Simulation summary

Within PBEsol, the band of the Si-N stretch of NH2 bonded to Si (mixed with the motion of the slab's own bonds; 2 modes per cell) at the reacting site before the step N-H* + SiMe2(NMe2)2 → N-SiMe(NMe2)2* + CH4 on β-Si3N4(0001) with 6.0 NH2 and 6.0 NH per nm² (1.5 nm² cell) is found to have an average length of the stretching bonds of 1.732 angstrom.

Within rev-vdW-DF2, the band of the Si-H stretch of SiH2 bonded to two Si (the higher in wavenumber of 2 such; one mode per cell) at the reacting site before the step H* + H* → H2(g) (with both atoms from the first of two neighbouring top atoms that aren't dimerised (SiH-H and GeH-H); each site atom also has an outer H) on Si(001)(2×1)-H (2.4 nm² supercell) is found to have an average length of the stretching bonds of 1.498 angstrom.

The band of the antisymmetric C-H stretch of CH3 bonded to Si (6 modes per cell) at the reacting site after the step O-H* + SiMe3(NMe2) → O-SiMe3* + HNMe2 on hydroxylated m-ZrO2(-111) (4.5 μ-OH per nm²) (1.3 nm² supercell) was studied in PBEsol (remark: the product may have lower forms), where its average length of the stretching bonds equals 1.104 angstrom.

The band of the O-H stretch of OH bonded to Ge and Hf (one mode per cell) at the reacting site after the step O-H* + HfCl4 → O-HfCl3* + HCl on (OH + H)/Ge(100)-(2×1) with one pair on every dimer and all pairs oriented alike along the row (1.3 nm² supercell) was studied in rev-vdW-DF2 (remark: the product may have lower forms), where its average length of the stretching bonds equals 0.983 angstrom.

The band of the O-H stretch of hydrogen-bonded OH bonded to Si (the highest in wavenumber of 3 such; one mode per cell) at the reacting site after the step O-H* + Si(nPr)(OMe)3 → O-Si(nPr)(OMe)2* + MeOH on low-cristobalite SiO2(101) (single-silanol coverage: 4.9 nm⁻²) (1.6 nm² supercell) was studied in r2SCAN+rVV10 (remark: the product may have lower forms), where its average length of the stretching bonds equals 0.972 angstrom, its Cartesian harmonic force constant k coupling the two atoms along their bond equals 45.6 eV/Å² and its H···O H-bond distance equals 2.18 angstrom.

The band of the symmetric C-H stretch of CH3 bonded to N (6 modes per cell) at the reacting site after the step Si-H* + Hf(NMe2)4 → Si-Hf(NMe2)3* + HNMe2 on Si0.5Ge0.5(100)-(2×1), with one H on each dimer atom (1.2 nm² cell) was studied in rev-vdW-DF2 (remark: one random arrangement of the alloy; the product may have lower forms), where its average length of the stretching bonds equals 1.110 angstrom.

The band of the O-H stretch of OH bonded to two Al (the lower in wavenumber of 2 such; one mode per cell) at the reacting site before the step O-H* + SiMe3Cl → O-SiMe3* + HCl on hydroxylated α-Al2O3(0001) surface with 15.3 bridging OH groups per nm² (1.4 nm² supercell) was studied in HSE06-D3(BJ), where its average length of the stretching bonds equals 0.957 angstrom.

Within r2SCAN+rVV10, the band of the O-H stretch of weakly hydrogen-bonded OH bonded to two Hf (one mode per cell) at the reacting site after the step O-H* + HfI4 → O-HfI3* + HI on hydroxylated m-HfO2(-111) with 2.3 terminal and 2.3 bridging OH groups per nm² (1.3 nm² supercell) (remark: the product may have lower forms) is found to have an average length of the stretching bonds of 0.973 angstrom, a Cartesian harmonic force constant k coupling the two atoms along their bond of 44.0 eV/Å² and a H···I H-bond distance of 2.70 angstrom.